{"formula": "tetragonal BaScSn", "sg": "P4/nmm, tetragonal", "case": "(100) facet, d_slab = 5.0 Å", "xc": "r2SCAN meta-GGA", "surface energy σ [J m-2]": 0.7}
{"formula": "tetragonal CrCoNi2S4", "sg": "P-42m, tetragonal", "xc": "PET-OMat-S (machine-learned potential)", "average volume per atom [A^3/atom]": 17}
{"formula": "VCo4Ga3", "case": "thin film exposing the (100) face, parent-cubic {110} orientation, with a thickness of about 8 Å", "xc": "r2SCAN meta-GGA", "remark": "doubtful", "electronic DOS in a window of about ±0.2 eV centered on the Fermi energy [states/eV per atom]": 0.598, "DOS spin polarization near E_F [%]": 2.38, "highest spin moment of any atom [Bohr magnetons]": 1.058}
{"formula": "triclinic GeBiTe3", "sg": "P-1, triclinic", "case": "Al dopant on a Ge site (Al_Ge), 1/6 substitution", "xc": "HSE06 hybrid DFT", "theoretical ε(lowest unoccupied) − ε(highest occupied) [eV]": 0.000}
{"formula": "tetragonal TaRuRhGa", "sg": "I-4m2, tetragonal", "case": "(100) facet, d_slab = 8.2 Å", "xc": "AM05", "electronic DOS in a window of about ±0.2 eV centered on the Fermi energy [states/eV per atom]": 0.724}
{"formula": "ZnTeMoO6", "sg": "P21212", "case": "sheet, 2 layers", "xc": "r2SCAN+D3(BJ)", "E_vac − E_CBM [eV]": 4.9}
{"formula": "tetragonal PH4I", "sg": "P4/nmm, tetragonal", "case": "atomically thin sheet, number of layers: 3", "xc": "HSE06+D3", "VBM depth below vacuum [eV]": 7.3}
{"formula": "tetragonal CoNi2Cu", "sg": "P4/mmm, tetragonal", "case": "Pd dopant on a Cu site (Pd_Cu), 1/8 substitution", "xc": "DFT (PBEsol)", "electronic DOS in a window of about ±0.4 eV centered on the Fermi energy [states/eV per atom]": 1.024, "DOS spin polarization near E_F [%]": -55.65, "total spin moment per cell [Bohr magnetons]": 22.39, "highest spin moment of any atom [Bohr magnetons]": 1.738}
{"formula": "half-Heusler HfRhAs", "sg": "F-43m, cubic", "case": "neutral native Rh interstitial (Rh_i), supercell size: 24 atoms", "xc": "r2SCAN+rVV10", "total spin moment per cell [Bohr magnetons]": 1.074, "highest spin moment of any atom [Bohr magnetons]": 0.547}
{"formula": "monoclinic InAl3O6", "sg": "Cm, monoclinic", "xc": "DFT-LDA", "theoretical electronic band gap [eV]": 3.2}
{"formula": "tetragonal La4Ag3Zn", "sg": "P4/mmm, tetragonal", "xc": "r2SCAN+SOC", "electronic DOS in a window of about ±0.4 eV centered on the Fermi energy [states/eV per atom]": 0.955}
{"formula": "Sr3Cr2O8", "sg": "R-3m", "case": "neutral N interstitial, 26-atom cell", "xc": "r2SCAN meta-GGA", "remark": "doubtful: differences from other cells or methods may come from unequal k-meshes, smearings or other settings", "highest spin moment of any atom [Bohr magnetons]": 1.312}
{"formula": "hexagonal Zr3O", "sg": "P6322, hexagonal", "case": "Re dopant on a Zr site (Re_Zr), 1/18 substitution", "xc": "DFT (PBEsol)", "energy of substitution [eV]": 2.1}
{"formula": "orthorhombic Ca2MnSe3", "sg": "Cmcm, orthorhombic", "xc": "PBEsol+DMFT", "highest long-lived on-site d-electron moment in the paramagnetic (PM) phase [Bohr magnetons]": 4.725, "instantaneous d-shell moment (maximum over sites) [Bohr magnetons]": 4.755}
{"formula": "tetragonal SrAg2GaGe", "sg": "I4mm, tetragonal", "case": "(100) facet, d_slab = 6.7 Å", "xc": "DFT (PBEsol)", "mean distance to the closest neighbouring atom [Å]": 2.684, "film thickness measured between the outermost atomic centers [Å]": 5.037, "smallest interatomic separation [Å]": 2.469}
{"formula": "InGa3Se4Te2", "sg": "Cm", "xc": "r2SCAN+D4", "remark": "doubtful: it includes the strain energy of another functional's geometry", "enthalpy of formation [eV atom⁻¹]": -0.6}
{"formula": "monoclinic Sc2BiSbTe6", "sg": "Cm, monoclinic", "case": "neutral native Sc interstitial (Sc_i), 30 atoms per supercell, pure elements as reference", "xc": "r2SCAN+D3(BJ)-ATM", "E_f [eV]": -1.5}
{"formula": "cubic TaW2Mo", "sg": "Fm-3m, cubic", "case": "neutral missing Ta atom (v_Ta), 32 atoms per supercell, pure elements as reference", "xc": "HSE06 hybrid DFT", "remark": "doubtful: it includes the strain energy of another functional's geometry", "E_f [eV]": 5.0}
{"formula": "orthorhombic LaCu2Sb2", "sg": "Cmme, orthorhombic", "case": "P dopant on a Sb site (P_Sb) (5-fold site), 1/12 substitution", "xc": "DFT (PBEsol)", "electronic DOS in a window of about ±0.4 eV centered on the Fermi energy [states/eV per atom]": 0.316}
{"formula": "trigonal Cs2KI3", "sg": "P-3m1, trigonal", "case": "(10-10) facet, d_slab = 13.6 Å", "xc": "DFT-LDA", "surface energy σ [J m-2]": 0.3}
{"formula": "tetragonal PtNiCu2", "sg": "I4/mmm, tetragonal", "case": "Co dopant on a Ni site (Co_Ni), 1/8 substitution", "xc": "r2SCAN meta-GGA", "length of lattice vector a [Å]": 3.664, "length of lattice vector c [Å]": 7.335}
{"formula": "Zr2SnSiTe2", "sg": "P-4m2", "case": "Hf substituting for Zr, 1 in 8", "xc": "r2SCAN meta-GGA", "length of lattice vector a [Å]": 3.940, "length of lattice vector c [Å]": 8.795, "average of the 9 shortest interatomic distances from the doping site [Å]": 3.000, "change in cell volume per atom [%]": -0.330}
{"formula": "elemental gallium-III", "xc": "HSE06 hybrid DFT", "electronic DOS in a window of about ±0.2 eV centered on the Fermi energy [states/eV per atom]": 0.317, "avg. Fermi velocity v_F [10⁵ m/s]": 19.46}
{"formula": "orthorhombic Mg5In", "sg": "Amm2, orthorhombic", "xc": "HSE06 hybrid DFT", "remark": "doubtful: it includes the strain energy of another functional's geometry", "enthalpy of formation [eV atom⁻¹]": 0.0}